Q: What does PBEsol ΔSCF on r²SCAN+rVV10 geometries give for a C atom (in C2H5Ga; bonded to 2 H, C and Ga) of reacted GaEt3 (split into C2H5Ga (on Pt) and 2 × C2H5 (on Pt)) on pristine Pt(111) (surface concentration Γ = 0.94 nm⁻²) (remark: its lab check passed, but had no case like this; other products may be lower)?
A: The binding energy of the C 1s photoemission line (zero at the Fermi level, calibrated using one measured line) is 283.80 eV.

Q: What does r²SCAN+rVV10 give for a gain peak (mostly the antisymmetric C-H stretch of CH3 bonded to N; the lower in wavenumber of 2 such) in the infrared difference spectrum (after less before, reacting groups only, field normal to the surface, 20 cm-1 line width) of the step Si-H* + Hf(NMe2)4 → Si-Hf(NMe2)3* + HNMe2 on 4H-SiC(0001), with one H on each top Si atom (1.0 nm² cell) (remark: the product may have lower forms)?
A: The ω$_{harm}$ is 2986 cm^-1.

Task: estimate the HSE06 result for Tc on C's site in C [Fd-3m] (charge 0, spin 1/2, about D2d symmetry, nucleus: Tc with 12 C at 1.83 to 2.59 Å, part of the defect and with the most spin).
Answer: Voronoi spin population of the atom 0.782 electrons, s contribution to the site's PAW-sphere spin magnetisation 0.006 electrons, p-orbital spin population in the atom's PAW sphere -0.003 electrons and N$_{d}$↑ − N$_{d}$↓ in the atom's PAW sphere 0.752 electrons

Q: What does r²SCAN on HSE06 geometries give for a pair made of a Ca-on-Ga substitution and a P-on-N substitution (Ca$_{Ga}$–P$_{N}$) in wurtzite GaN (charge 0, spin 1/2, about C3v symmetry, nucleus: Ga with 4 N at 1.94 to 1.95 Å, 4.48 Å from the atom with the most spin, mean of 6 alike)?
A: The e²qQ/h for ⁶⁹Ga is 3.26 MHz and the Voronoi spin population of the atom is 0.001 electrons.

Q: What does r2SCAN give for a Zn atom (bonded to 3 O; 3.05 Å from the defect) at an O vacancy (charge 0; the missing O was bonded to 1 In and 3 Zn; nearest metals Zn at 1.7 Å, Zn at 1.9 Å, Zn at 2.0 Å, In at 2.6 Å and Zn at 3.1 Å) in amorphous In-Zn oxide (In:Zn = 1:5) (remark: such values missed their lab check; a learned potential made the glass; it may ionize in a larger cell)?
A: The zinc-67 quadrupolar coupling C_Q is 49.7 MHz and the quadrupolar asymmetry is 0.78.

Q: What does PBEsol on HSE06 geometries give for C on Al's site next to Zn on Al's site in α-Al2O3 [R-3c] (charge +2, spin 1, about C1 symmetry, nucleus: Al with 6 O at 1.79 to 2.00 Å, 3.32 Å from the atom with the most spin) (remark: the isotropic part lacks core polarization)?
A: The isotropic ²⁷Al HFCC is -11.1 MHz and the axial part b of the aluminum-27 hyperfine interaction (A∥ = A$_{iso}$ + 2b) is 0.41 MHz.

Q: What does PBEsol give for the band of the Al-N stretch of NH2 bonded to Al (mixed with the motion of the slab's own bonds; rock of NH2 bonded to Al; 4 modes per cell) at the reacting site before the step N-H* + Hf(NMe2)4 → N-Hf(NMe2)3* + HNMe2 on AlN(10$\bar{1}$0) with 1 ML NH$_{2}$ atop surface Al and 1 ML H atop surface N (one per site) (cell area 0.9 nm²)?
A: The intensity-weighted harmonic frequency ΣI_iω_i/ΣI_i is 707 cm^-1.

Q: What does r²SCAN molecular dynamics give for the recoil ejection of Hf from the surface of ($\bar{1}$11) surface of monoclinic HfO$_{2}$, originally clean, then Cl-substituted (O replaced by 2 Cl, 3.1 per nm²) (kick along the outward normal to the Hf atom, which has 5 Hf-O and 1 Hf-Cl bonds to the surface and lies 2.63 Å below the highest atom, 1.31 nm² cell at 0 K, one trajectory after a recoil of 22.56 eV, the departing fragment being the kicked atoms with any ligands that hung on them, less any that have broken away) (remark: may be off, as the trajectory didn't conserve energy well)?
A: The M$_{frag}$ (atomic spheres) at 109.86 fs is 0.00 μ_B, the M$_{frag}$ (atomic spheres) at 137.34 fs is 0.00 μ_B, the M$_{frag}$ (atomic spheres) at 183.61 fs is 0.00 μ_B, the M$_{frag}$ (atomic spheres) at 259.21 fs is 0.03 μ_B, the M$_{frag}$ (atomic spheres) at 321.28 fs is 0.00 μ_B and the M$_{frag}$ (atomic spheres) at 391.73 fs is 0.00 μ_B.

Task: estimate the r2SCAN result for a Zn atom (bonded to 4 O; 2.82 Å from the defect) at an O vacancy holding one H (charge -1; as H on metal; the missing O was bonded to 4 In; nearest metals In at 2.0 Å, In at 2.0 Å, In at 2.5 Å, In at 2.5 Å and Zn at 3.4 Å) in amorphous In-Ga-Zn-O (In:Ga:Zn = 10:1:1) (remark: such values missed their lab check; a learned potential made the glass; it may ionize in a larger cell; metals trap two of the electrons, and in HSE06 such forms are almost never as stable as charge +1).
Answer: zinc-67 quadrupolar coupling C_Q 20.2 MHz and quadrupolar asymmetry 0.77

Task: estimate the r²SCAN ΔSCF on r²SCAN+rVV10 geometries result for a Si atom (in Cl5Si2; bonded to 2 Cl and Si, and to 2 O of the surface) of the adsorbed product of the step O-H* + Si2Cl6 → O-Si(SiCl3)Cl2* + HCl (SiCl3 = trichlorosilyl) on OH-covered β-Ga$_{2}$O$_{3}$(010) (terminal hydroxyl density 5.8 nm⁻², bridging hydroxyl density 5.8 nm⁻²) (surface concentration Γ = 0.73 nm⁻²) (remark: not checked against measurements; the product may have lower forms).
Answer: Si 2p3/2 core-level shift (CLS) from the line of Si with bonds to 3 Cl and to Si in gas-phase Si$_{2}$Cl$_{6}$ -1.84 eV, Si 2p3/2 chemical shift in the initial-state approximation, referenced to silicon bonded to 3 Cl and one Si in the free Si$_{2}$Cl$_{6}$ molecule -0.94 eV and final-state contribution to the Si 2p3/2 core-level shift relative to Si bonded to 3 Cl and Si in gas-phase Si$_{2}$Cl$_{6}$ -0.90 eV

Q: What does r²SCAN+rVV10 give for the reaction Zr* + 4 F* + PEt3(g) → Zr vacancy + ZrF4(PEt3)(g) at a top Zr atom (originally bonded to 6 F; already out on the surface, 6.4 Å from its lattice site) on fluorinated m-ZrO$_{2}$($\bar{1}$11), F areal density 18.0 × 10¹⁴ cm⁻² (reconstructed surface, 1.33 nm² cell) (remark: not checked against measurements; the surface has many rebuilt forms, and lower ones may exist; the surface is metastable, as it has a lower form)?
A: The overall reaction energy per removed atom is 1.54 eV.

Q: What does rev-vdW-DF2 give for the reaction CH4* → CH3* + H* on Al/Cu-terminated η2-CuAl(001) (axes b < c < a) (remark: this method missed its lab check)?
A: The activation energy (E$_{a}$) relative to the adsorbed reactant state is 1.42 eV and the TS energy vs. gas-phase reactant is 1.29 eV.

Task: estimate the PBEsol result for Ti grain-boundary diffusion in the (11$\bar{2}$4)[1$\bar{1}$00] symmetric tilt GB of HCP Ru (remark: the same calculation in r2SCAN missed its lab check).
Answer: energy of substitutional Ti relative to the lowest-energy Ti configuration there 0.00 eV, energy of substitutional Ti paired with an Ru-site vacancy, relative to the lowest-energy Ti state there 0.74 eV and ΔE$_{int}$ for Ti (interstitial or interstitialcy, relative to the most stable Ti state there) 1.18 eV

Q: What does HISS give for Sc_Hf near the a-HfO$_{2}$/a-SiO$_{2}$ interface (0.0 Å into the amorphous HfO2 from interface 2, at a site bonded to 7 O, Fermi level at the VBM of amorphous HfO2, against hcp Sc and hcp Hf) (remark: one site in one model; a hybrid's energy for a metal is a doubtful reference; not checked against measurements)?
A: The defect formation energy in charge state +1 is 1.30 eV, the defect formation energy in charge state 0 is 2.71 eV and the defect formation energy in charge state -1 is 3.63 eV.

Q: What does binary-encounter-Bethe (BEB) theory on G0W0 levels//ωB97X-D3(BJ) give for gaseous ZrF4(SMe2) (name: (dimethyl sulfide)tetrafluorozirconium) (remark: not checked against measurements)?
A: The σ$_{ion}$ (total, electron impact, 100 eV) is 17.7 Å², the σ$_{ion}$ (total, electron impact, 200 eV) is 15.1 Å², the σ$_{ion}$ (total, electron impact, 500 eV) is 9.41 Å² and the σ$_{ion}$ (total, electron impact, 1000 eV) is 5.85 Å².

Q: What does r²SCAN+rVV10 give for the etch reaction CoCl2(s) + 2 H2O(g) → Co(OH)2(g) + 2 HCl(g) of CoCl$_{2}$ bulk phase [R-3m]?
A: The overall reaction energy per removed atom is 3.96 eV.

Task: estimate the DD-r²SCAN result for a pair made of a Ga-on-Zr substitution and a Ga-on-Zr substitution (Ga$_{Zr}$–Ga$_{Zr}$) in monoclinic O$_{2}$Zr [P2$_{1}$/c] (charge-state-specific ground-state geometry) (remark: not checked against measurements).
Answer: lowest eigenvalue of the elastic dipole tensor in charge state -2, with the Fermi level at the VBM (positive for lattice expansion) -15.2 eV, intermediate principal value of the elastic dipole tensor (positive = expansive) for charge state -2, Fermi level at the VBM -0.3 eV and largest eigenvalue of the defect force-dipole tensor at charge -2, with the Fermi level at the valence band edge (positive when the defect expands the lattice) 2.2 eV

Q: What does r²SCAN+rVV10 give for GaMe3 adsorbed on InP(100)-(2×2), ending in P dimers with one H each (coverage 0.72 per nm², intact) (remark: at best metastable, as a reacted form is lower in r2SCAN+rVV10)?
A: The total Bader charge summed over the adsorbate atoms, net of nuclear charge is -0.14 e and the E$_{vac}$(after adsorption) − E$_{vac}$(before adsorption) is 0.31 eV.

Q: What does HSE06 ΔSCF on r²SCAN+rVV10 geometries give for a C atom (bonded to H, N and C; one of 2 alike) of intact adsorbed pyridine on a-Ta$_{2}$O$_{5}$ (4.7 OH/nm²) (surface concentration Γ = 0.79 nm⁻²) (remark: its lab check passed, but had no case like this; one small patch, and a learned potential made the glass; the surface is metastable, as it has a lower form)?
A: The E$_{B}$(C 1s) (adsorbate-free surface E$_{vac}$ = 0, calibrated to one experimental line) is 290.54 eV.

Q: What does r²SCAN+rVV10 give for one CO2 molecule in amorphous GeS2 (at one cell's bottleneck, centred 2.53 Å from the nearest atom of the undisturbed glass, closest contact O to S 2.82 Å) (remark: a learned potential made the glass)?
A: The length of the diffusive jump over the energy barrier is 5.7 Å, the max net atomic shift over the hop (glass atoms only) is 1.0 Å, the activation energy for that single hop out of the shallower well (coarser computational settings) is 0.09 eV and the ΔE‡ for that one hop from the deeper to the shallower site (coarser settings) is 0.67 eV.

Q: What does r2SCAN give for InSb (F-43m) at a substitutional Ge doping level of 9.0×10²⁰ cm⁻³ (In-site dopant fraction x = 6.25%) (periodic dopant array, charge state q = 0, cell fixed to the undoped r2SCAN+rVV10 lattice, no SOC) (remark: not checked against measurements)?
A: The E$_{F}$ relative to the CB edge (undoped host, rigid bands, equal number of added electrons) is 1.082 eV and the rigid-band DOS at E$_{F}$ of the host at the same n-type carrier concentration is 4.1e+21 per eV per cm³.

Task: estimate the harmonic transition-state theory on rev-vdW-DF2 result for the reaction Sc(Me-amd)Cp2* → Sc(Me-amd)(Cp)* + (Cp)* on Al/Sc-terminated Al3Sc(111) precovered with 3.4 C2H5 per nm² (2.03 nm² cell, Me-amd: N,N'-dimethylacetamidinate) (remark: this method missed its lab check on clean surfaces' barriers; any barrier to entering the layer is left out; may be too fast, as any rise to the separated fragments isn't counted).
Answer: log10 of the reactive uptake coefficient at 300 °C, excluding site blocking by the layer -10.5

Q: What does r²SCAN+rVV10 on rev-vdW-DF2 geometries give for an ordered monolayer of the carboxylic acid C7HF5O2 (R-COOH → RCOO* + ½ H2, R = pentafluorophenyl) on uncoated NiAl(110) substrate (coverage 4.33 molecules nm⁻², 2 per surface cell) (remark: this kind of calculation missed its lab check; such changes were mostly too negative)?
A: The change in work function after coating (Δφ) is -0.36 eV.

Task: estimate the r²SCAN+rVV10 result for the reaction Co* + 2 F* + 2 Sn(acac)2(g) → Co vacancy + Co(acac)2(g) + 2 SnF(acac)(g) at a top Co atom (originally bonded to 5 F) on CoF$_{2}$ (110) surface (1.25 nm² surface cell) (remark: this method missed its lab check on which materials etch; another spin state is close in energy).
Answer: overall reaction energy per removed atom 2.40 eV